r2SCAN+rVV10 predicts that the reaction SiCl3* + H* → SiCl2* + HCl(g) (elimination from an adsorbed fragment; the group's Cl leaves with the other site's H) at two bonded surface atoms (Ge-SiCl3 and Ge-H) on otherwise H-covered Ge(110) (1.36 nm² cell) (remark: not checked against measurements) has a best-site reaction energy, products separated of 2.37 eV. r²SCAN gives an O atom (bonded to 2 In, 1 Ga and 1 Zn; 3.62 Å from the defect) at an O vacancy (charge +2; the missing O was bonded to 2 In, 1 Ga and 1 Zn; nearest metals Zn at 2.3 Å, Ga at 2.3 Å, In at 2.4 Å, In at 2.4 Å and Zn at 3.7 Å) in InGaZnO4 quenched into the amorphous state at 3 K ps⁻¹ (remark: not checked against measurements; a learned potential made the glass; without the cell's charged background, about 0.2 eV higher per unit of positive charge; with the core hole its sign may differ) an initial-state O 1s core-level binding energy shift relative to the O average in the defect-free film of 0.38 eV and an O 1s BE shift (initial state only, same atom, defective minus pristine) of 0.23 eV. DD-PBE0 on HSE06 geometries gives Zr on Y's site next to a vacancy of Y in cubic Y2O3 [Ia-3] (charge -1, spin 1/2, on the Y site with 6 O at a mean 2.28 Å and the Y site with 6 O at a mean 2.28 Å, about C1 symmetry, nucleus: O with 4 Y at 2.26 to 2.37 Å, 2.76 Å from the atom with the most spin) (remark: this charge is never the stable one) a ¹⁷O A_iso of -6.11 MHz, an anisotropic ¹⁷O hyperfine coupling constant b (A∥ = a + 2b) of -7.05 MHz, a ¹⁷O NQCC of -0.55 MHz and a spin-up minus spin-down electron count in the atom's Voronoi cell of 0.038 electrons. HSE06 gives the Ni_Ti defect in rutile (titanium dioxide) (net spin 1 μB at charge -1 and 2 μB at charge -2) (remark: depends on the cell's size; such values missed their lab check) a reorganization energy in charge state -1, from the optimized geometry of charge state -2 of 1.07 eV, a Huang-Rhys parameter for charge state -1, from the relaxed geometry of charge state -2 of 27, an effective vibrational energy ħΩ of the charge -1 state along the -1/-2 configuration coordinate of 34 meV, a reorganization energy in charge state -2, from the optimized geometry of charge state -1 of 1.22 eV, a Huang-Rhys parameter for charge state -2, from the relaxed geometry of charge state -1 of 31 and an effective vibrational energy ħΩ of the charge -2 state along the -1/-2 configuration coordinate of 34 meV. rev-vdW-DF2 predicts that the formation of solid rhodium from Rh(CH2CHCH2)(CO)2(g) and 4 O2(g) with release of 5 CO2(g) and 5/2 H2(g) (remark: this method missed its lab check, putting depositions too far uphill) has an electronic energy change of the reaction, ΔE of -17.16 eV, a Gibbs free energy of reaction at 200 °C and 1 bar partial pressure of each gas of -18.48 eV, a Gibbs free energy of reaction at 300 °C and 1 bar partial pressure of each gas of -18.69 eV and a Gibbs free energy of reaction at 400 °C and 1 bar partial pressure of each gas of -18.91 eV. RPBE//rev-vdW-DF2 predicts that SiH3N(CH3)2 adsorbed on Si-terminated TaSi2(10-12) precovered with 7.9 Br per nm² (1.53 nm² cell) (remark: the layer has a lower arrangement that the search missed; may include a further rebuilding of the surface; a rough estimate, and no saddle; the path's top lies elsewhere) has a penetration barrier through the adlayer, relative to the gas-phase molecule of 2.47 eV. HSE06 (relaxed in HSE06) gives H_i defect in amorphous In-Ge oxide, cation ratio In:Ge = 5:1 (155-atom sample no. 2, Fermi level at the conduction band minimum, against ½H2) (remark: a learned potential made the glass; not checked against measurements; includes a lasting rearrangement of the glass) a ΔE_f of OH adjacent to two trapped electrons at its lowest-energy site (q = -1) of 0.01 eV. r²SCAN predicts that Si3Ge (P-4m2) doped to a level of 1.9×10²⁰/cm³ by replacing 0.521% of its Si with P (ordered alloy, periodic array of neutral dopants, site beside 4 Si, at the undoped r2SCAN lattice, site symmetry -42m, no spin-orbit coupling) (remark: the same calculation in HSE06 missed its lab check; another form is close in energy, and other methods may prefer it) has a free-carrier optical mass for light polarised along c (rigid-band host, equal electron concentration) of 0.311 mₑ and an optical effective mass for E ⊥ c (pure host, rigid bands, equal electron count) of 0.581 mₑ. HSE06 on r2SCAN geometries predicts that H substituting for N at a c-type threading screw dislocation (TSD) in aluminum nitride (AlN) [P6_3mc] (Burgers vector [0001], line along [0001], lowest core structure found, one defect per 10.0 Å of line) (remark: the same calculation in r2SCAN missed its lab check in Si) has a defect–dislocation binding energy at E_F = E_V + 1.8 eV, positive for attraction of 3.60 eV and a defect–dislocation binding energy at E_F = E_V + 3.94 eV, positive for attraction of 5.24 eV. DD-r2SCAN predicts that In on Ga's site next to a vacancy of Ga in wurtzite GaN [P63mc] (net spin 1 μB at charge -2 and 0 μB at charge -3) has a transition level ε(-2/-3) measured from the VBM of 2.55 eV and a transition level ε(-2/-3) measured down from the CBM of 1.14 eV. HSE06 predicts that the Se_N defect in anosovite-type tantalum(V) nitride (on the 8f site with 3 Ta neighbours at a mean 2.01 Å, with the pure elements as reservoirs) (remark: an unsure finite-size correction; not checked against measurements) has a formation energy at the VBM for charge state +5 of -3.05 eV. PBEsol predicts that B migration by the vacancy mechanism in rock-salt TaC [Fm-3m] (path: the lowest for long-range travel, on C's site, paired with a vacancy of C) (remark: a rival form or path lies close; not checked against measurements) has a migration barrier at a hydrostatic volumetric strain of -1.5% of 4.216 eV, a migration barrier at a hydrostatic volumetric strain of +1.5% of 3.969 eV, a migration energy at -2% biaxial strain in the (001) plane for the most favorable orientation of 4.076 eV, a migration energy at +2% biaxial strain in the (001) plane for the most favorable orientation of 3.607 eV, a diffusion barrier for the most favourable orientation under uniaxial [100] loading, strain -1% of 4.069 eV and a diffusion barrier for the most favourable orientation under uniaxial [100] loading, strain +1% of 3.949 eV. r²SCAN gives I at a vacancy trap on the Al sublattice of nickel monoaluminide (NiAl) [Pm-3m] (I next to 8 Ni and 6 Al, including the vacancy's formation, I taken from I2 gas, removed Al referred to the pure element) (remark: not checked against measurements) a solution energy without ZPE correction of 5.30 eV and a solution energy E_sol including zero-point energy of 5.31 eV. RPBE//rev-vdW-DF2 gives the reaction H2O* + Cl* → HCl* + OH* on Mo(110) precovered with 8.9 Cl per nm² (1.12 nm² cell) (remark: not checked against measurements; the layer rearranges into a higher form than its reference, and a lower one may exist) a ΔE_rxn (species adsorbed separately) of -0.27 eV. r²SCAN predicts that a Ga atom (bonded to 4 O; 3.12 Å from the defect) at interstitial H (charge -1; as a hydroxyl; nearest metals Ga at 2.4 Å, In at 2.7 Å, Ga at 2.8 Å, Ga at 3.1 Å and Ga at 3.2 Å) in amorphous In-Ga mixed oxide with a molar In-to-Ga ratio of 1:2 (remark: such values missed their lab check; a learned potential made the glass; metals trap two of the electrons, and in HSE06 such forms are almost never as stable as charge +1; includes a lasting rearrangement of the glass) has a C_Q(⁷¹Ga) of -28.8 MHz and an EFG tensor asymmetry of 0.84. r2SCAN+rVV10 predicts that an Al self-adatom on Al(111) with 25 at.% Zr in the outermost layer (remark: the added element's arrangement is assumed) has a closest Al separation at the energetically most favourable adsorption site of 2.66 Å, an adatom height at the lowest-energy site, relative to the outermost atom of the clean surface of 1.87 Å and an unsigned Hirshfeld spin moment of the adatom in its ground-state adsorption site of 0.00 μ_B. r²SCAN gives an O atom (bonded to 3 Ga; 2.83 Å from the defect) at an O vacancy holding one H (charge -1; as H on metal; the missing O was bonded to 3 Ga; nearest metals Ga at 2.0 Å, Ga at 2.0 Å, Ga at 2.6 Å, Ga at 2.7 Å and Ga at 3.0 Å) in amorphous Ga2O3 (remark: not checked against measurements; a learned potential made the glass; metals trap two of the electrons; without the cell's charged background, about 0.2 eV higher per unit of positive charge; with the core hole its sign may differ) an initial-state O 1s core-level binding energy shift relative to the O average in the defect-free film of 0.14 eV and an O 1s BE shift (initial state only, same atom, defective minus pristine) of -0.12 eV. PBEsol predicts that wurtzite ZnO with Na on 25% of the cation sites and Al on 25% of the cation sites (stress-free, one quasi-random Zn24Na12Al12O48 cell, uniform polarization reversal through the layered hexagonal structure) (remark: not checked against measurements) has a polarization switching barrier of 52.7 meV per formula unit, a reaction energy of polarization switching, E_final − E_initial, without dopant rearrangement of -9.5 meV per formula unit and a spontaneous polarisation along c, taken as half the switched charge of 79.0 μC cm⁻². RPBE//r2SCAN+rVV10 gives the ligand transfer F* + CCl4 → Cl* + CFCl3, which hands Cl to a top Al atom (originally bonded to 2 O and 2 F) on fluorinated α-Al2O3(0001), with 10.2 F per nm² (1.37 nm² cell) (remark: not checked against measurements; the starting site has a lower form) an adsorption energy of the reactant in the initial state, negative when bound of 0.41 eV, an energy of reaction between the separated reactants and the separated products of 0.03 eV, a reaction energy before product desorption, relative to the separated reactants of 0.38 eV and a desorption energy of the volatile product of -0.34 eV. rev-vdW-DF2 predicts that the reaction Hf(MeCp)2(NH)* → Hf(MeCp)2N* + H* on Hf/N-terminated HfN(100) has a N-H bond length in the transition state (breaking bond) of 1.56 Å, a modulus of the imaginary harmonic frequency of the transition structure on a rigid slab of 1428 cm-1, a Q_ads^TS (Bader, net) of -1.36 e and a ZPE correction to E_a,fwd of -0.15 eV. r²SCAN predicts that gold interstitial in amorphous SiO2 (charge +1, mean over cells' lowest sites) (remark: a learned potential made the glass) has a Bader partial charge of gold of 0.58 e and a total spin magnetic moment of 0.0 μ_B. r2SCAN+rVV10 on rev-vdW-DF2 geometries predicts that an ordered monolayer of the phosphonic acid C11H23O3P (R-PO(OH)2 → RPO3H* + H*, R = undec-10-enyl, H* on a surface anion) on bare rutile SnO2(110) (3.11 molecules per nm², 2 per cell) (remark: this kind of calculation missed its lab check; sensitive to the slab's thickness; such changes were mostly too negative; a proton has passed between the heads, so the equation gives their average form) has a WF shift vs. uncoated substrate (flat-band vacuum-level step) of -1.21 eV. r2SCAN + Landauer transport gives Mn at the Sc site of the Σ3 (112) symmetric tilt grain boundary about [1-10] in L1₂ Al3Sc (1.22 solute atoms per nm²) (remark: this method missed its lab check on pure metals' clean boundaries; what a magnetic solute adds depends strongly on the functional; may not be converged) a solute-induced increase in specific grain boundary resistance of 0.14 fΩ m², a specific resistance of 1.92 fΩ m², a mean electron reflectivity of 51.9 % and a Landauer–Büttiker conductance per unit area of 0.2707 ×10¹⁵ S/m². PBEsol on HSE06 geometries gives Ta_Hf–C_O in monoclinic hafnium oxide (charge 0, spin 1/2, on the O site with 4 Hf at a mean 2.20 Å, about C1 symmetry, nucleus: Hf with 6 O at 2.03 to 2.29 Å and 1 C at 2.25 Å, 2.25 Å from the atom with the most spin) (remark: hardly checked against measurements for such a metal; this charge is never the stable one; the isotropic part lacks core polarization) an isotropic hyperfine coupling constant of ¹⁷⁷Hf of 30.7 MHz and a dipolar ¹⁷⁷Hf hyperfine coupling constant T (A∥ = a_iso + 2T) of 4.83 MHz.